Simulation summary

Ba3SrSn2O8 in Amm2, orthorhombic by PBEsol+D3 (remark: doubtful: it includes the strain energy of another functional's geometry) => energy relative to the composition-weighted average of Ba2SnO4 and Sr2SnO4 in their I4/mmm forms 7.394 meV atom⁻¹